the reaction CH2C(C)CHC* → CH2CCHC* + C* on Ru(0001) precovered with 9.8 O per nm², 1.02 nm² cell by harmonic transition-state theory on rev-vdW-DF2 (remark: this method missed its lab check on clean surfaces' barriers; the layer rearranges into a higher form than its reference, and a lower one may exist; the barrier may be too high, as the path starts above the reactants' lowest state) -> log10 of the forward rate constant in s⁻¹ (200 °C) -7.4, log10 of the forward rate constant in s⁻¹ (300 °C) -3.8, log10 of the forward rate constant in s⁻¹ (400 °C) -1.3, log10 of the backward rate constant in s⁻¹ (300 °C, per site at unit coverages) 4.7
an O vacancy near the interface of Al2O3 on As-terminated In0.5Ga0.5As(001), 1.0 Å into the amorphous Al2O3 from interface 1, the upper As-terminated (001) face of In0.5Ga0.5As against Al2O3, total charge 0, reaction: the O vacancy + H2 → 2 H on its cations by r2SCAN+rVV10 (remark: one path at one site in one model; the products have a lower arrangement; not checked against measurements) -> reverse barrier 1.28 eV, reaction energy (final less initial state) -0.76 eV
zircon (ZrSiO4), vacancy on the oxygen sublattice, charge -1, spin 1/2, about Cs symmetry, nucleus: O with 1 Si at 1.63 Å and 2 Zr at 2.14 to 2.26 Å, 3.98 Å from the atom with the most spin, mean of 2 alike by HSE -> isotropic ¹⁷O hyperfine coupling a -5.81 MHz, axial ¹⁷O hyperfine coupling b (A∥ = a + 2b) -0.71 MHz, net spin on the atom (in its Voronoi cell) 0.011 electrons, net s spin on the atom (in its PAW sphere) 0.001 electrons, net p spin on the atom (in its PAW sphere) 0.002 electrons
tetragonal titanium aluminide [P4/mmm], V_Al–F complex, F neighboring 4 Ti, incl. Al vacancy formation, μ_F from HF with H2 as product, μ_Al from pure Al by r2SCAN+rVV10 on rescaled r2SCAN geometries (remark: not checked against measurements; run without spin, though r2SCAN would give the crystal moments) -> solution energy (without zero-point energy) 1.77 eV, solution energy (with zero-point energy from r2SCAN) 1.71 eV
the gas-phase ligand exchange MoO2I2 + Al(CH3)2Cl → MoO2ClI + Al(CH3)2I by collision-limit rate theory on r2SCAN-D4//ωB97X-D3(BJ) (remark: not checked against measurements; no saddle was found, and the real rate may be far lower) -> log10 of an upper bound on the rate constant in cm³ molecule⁻¹ s⁻¹ (100 °C, high-pressure limit) -11.2, log10 of an upper bound on the rate constant in cm³ molecule⁻¹ s⁻¹ (200 °C, high-pressure limit) -10.7, log10 of an upper bound on the rate constant in cm³ molecule⁻¹ s⁻¹ (300 °C, high-pressure limit) -10.5, log10 of an upper bound on the rate constant in cm³ molecule⁻¹ s⁻¹ (400 °C, high-pressure limit) -10.3
gas-phase reaction PbEt2 → PbHEt + C2H4 by transition-state theory on ωB97M(2)//PBE0-D3(BJ) (remark: not checked against measurements; the saddle lies below the separated products) -> log10 of the high-pressure rate constant in s⁻¹ (200 °C) 1.6, log10 of the high-pressure rate constant in s⁻¹ (300 °C) 3.7, log10 of the high-pressure rate constant in s⁻¹ (400 °C) 5.1
monoclinic hafnium oxide, osmium replacing hafnium, N↑ − N↓ equivalent to 1 μB at q = -1 and 0 μB at q = -2 by HISS (remark: this method missed its lab check) -> transition level above valence band (-1/-2) 5.40 eV, transition level below conduction band (-1/-2) 1.18 eV
diamond cubic Si [Fd-3m], interstitial Ru, charge -1, spin 1/2, about D2d symmetry, nucleus: Si with 4 Si at 2.36 Å, 6.09 Å from the atom with the most spin, mean of 8 alike by HSE (remark: the isotropic part lacks core polarization) -> principal ²⁹Si hyperfine value (smallest in size) 3.89 MHz, principal ²⁹Si hyperfine value (middle in size) 4.57 MHz, principal ²⁹Si hyperfine value (largest in size) 4.67 MHz
the gas-phase reaction [NbF5]2 → 2 NbF5 by r2SCAN-D4//PBE0-D3(BJ) (remark: not checked against measurements) -> dissociation enthalpy at 298 K 86.5 kJ/mol
amorphous InGaZnO4 of low density (5.53 g/cm³), In atom (bonded to 5 O; 3.23 Å from the defect) at interstitial H (charge +1; as a hydroxyl; nearest metals Ga at 2.3 Å, In at 2.8 Å, In at 2.9 Å, In at 3.2 Å and In at 3.3 Å) by r²SCAN (remark: not checked against measurements; a learned potential made the glass; without the cell's charged background, about 0.2 eV higher per unit of positive charge; with the core hole its sign may differ) -> initial-state In 1s binding-energy shift (relative to its element's mean in the defect-free film) -0.08 eV, initial-state In 1s binding-energy shift (relative to the same atom without the defect) 0.17 eV
cubic rhodium [Fm-3m], B at a vacancy trap site by r²SCAN (remark: not checked against measurements) -> log10 of the vacancies per host atom needed to trap half of the B (100 °C) -9.5, log10 of the vacancies per host atom needed to trap half of the B (400 °C) -5.8, log10 of the vacancies per host atom needed to trap half of the B (800 °C) -4.1
gaseous IrCp(N2), name: (cyclopentadienyl)(dinitrogen)iridium by binary-encounter-Bethe (BEB) theory on Hartree-Fock orbitals with an ωB97M-V threshold (remark: not checked against measurements; Hartree-Fock's electronic state may differ from DFT's) -> peak total electron-impact ionization cross section 19.6 Å², electron energy at the peak of the ionization cross section 76 eV
the CsCl-type RhAl(110) / 8 F atoms per nm² / CsCl-type RhAl(110) junction, listed from the bottom up, close-packed rows parallel by PBEsol + Landauer transport (remark: the same calculation in r2SCAN missed its lab check on sharp joins of pure metals; an idealized interface; a lower structure may exist) -> specific resistance 4.80 fΩ m², mean electron reflection probability 66.9 %, Landauer conductance per area 0.1393 ×10¹⁵ S/m²
CoCl2(s) [R-3m], etch reaction CoCl2(s) + 2 Hacac(g) → Co(acac)2(g) + 2 HCl(g) by rev-vdW-DF2//r2SCAN+rVV10 (remark: only r2SCAN+rVV10 has a lab check's verdict; another spin state is close in energy) -> overall reaction energy per atom removed 1.54 eV
gaseous SiH2(OMe)⁻, singlet, anion of: dihydrido(methoxo)silicon by ωB97X-D3(BJ) -> zero-point energy 1.520 eV, lowest harmonic wavenumber 154 cm-1, highest harmonic wavenumber 3006 cm-1
anatase TiO2 with 2 Ca for Ti and 2 O vacancies in 8 formula units, lowest arrangement found, stress-free, space group P-1, the ideal anatase cell's axes a ≤ b, single domain at 0 K and fixed strain by r2SCAN+rVV10 with PBEsol's Born charges and ε∞ (remark: this method missed its lab check; the anatase cell is probably only metastable; the anatase cell is partly reconstructed) -> lowest principal static permittivity 11.0, middle principal static permittivity 12.9, highest principal static permittivity 17.2
polar orthorhombic (Pca21) HfO2 with Gd on 6.25% of the cation sites and Ta on 6.25% of the cation sites, stress-free, one quasi-random Hf28Gd2Ta2O64 cell by HSE06 on r2SCAN+rVV10 geometries (remark: not checked against measurements; 4f levels left out) -> calculated band gap (counting any defect levels) 5.38 eV
hydroxylated (101) face of α-cristobalite SiO2 with 4.9 OH nm⁻² present as single silanols, band of the O-H stretch of OH bonded to Si (2 modes per cell) at the reacting site before the step O-H* + SiH3(NiPr2) → O-SiH3* + HNiPr2, simulation cell of 1.6 nm² by r2SCAN+rVV10 (remark: not checked against measurements) -> infrared intensity (per cell, field normal to the surface) 8.8 km/mol
thermal atomic layer deposition of WSi2 from WOCl4 followed by SiH3Cl on the Si-terminated (112) surface of tetragonal WSi2, doses: 10 Pa for 2 s then 100 Pa for 10 s, with 5 s purges by a mean-field microkinetic model on optB88-vdW//rev-vdW-DF2 (worse than guessing on published processes) (remark: this model missed its lab check; some by-products' volatility is assumed; saturation is unsure, as dense layers rebuild the surface; no growth of WSi2, with solid SiO2 favoured; that may be false, as this functional puts deposition too far uphill; not yet steady) -> net Si growth per cycle (200 °C) 0.23 atoms/nm², net W growth per cycle (200 °C) 0.00 atoms/nm², net Si growth per cycle (400 °C) 0.00 atoms/nm², net W growth per cycle (400 °C) 0.00 atoms/nm²
fragmentation of a free GeF molecule into the Ge⁻ anion and atomic fluorine upon electron capture by r2SCAN-D4//ωB97X-D3(BJ) (remark: not checked against measurements) -> thermochemical threshold energy at 0 K 3.89 eV
wurtzite AlN with La on 25% of the cation sites, with the dopants filling whole columns along c, stress-free, Al36La12N48 cell, single domain by r2SCAN+rVV10 (remark: not checked against measurements) -> elastic constant C11 248 GPa, elastic constant C12 126 GPa, elastic constant C13 79 GPa, elastic constant C33 319 GPa, elastic constant C44 73 GPa
polar orthorhombic (Pca21) Hf0.5Zr0.5O2 with Al on 6.25% of the cation sites and compensating vacancies on 1.56% of the O sites, εxx = εyy = -1% referred to the polar phase's (111) plane, this phase's own lowest-energy orientation, one SQS realization, Hf15Zr15Al2O63 by r²SCAN (remark: not checked against measurements) -> shortest edge of the pseudocubic cell 5.021 Å, middle edge of the pseudocubic cell 5.044 Å, longest edge of the pseudocubic cell 5.243 Å
Mg-Hf co-doped wurtzite AlN with 16.7% Mg and 16.7% Hf on the cation sites, (0001)-oriented film at +1% biaxial strain, single Al32Mg8Hf8N48 special quasirandom structure by r²SCAN (remark: the same calculation in r2SCAN+rVV10 missed its lab check) -> optical permittivity perpendicular to c 4.76, optical permittivity along c 5.01
boron-doped tetragonal HfO2 (space group P42/nmc) with B on 6.25% of its cation sites and compensating vacancies on 1.56% of its O sites, fully relaxed, single Hf30B2O63 SQS by r2SCAN+rVV10 (remark: the tetragonal cell is distorted, and is tetragonal only on average) -> volume per cation site 32.96 Å³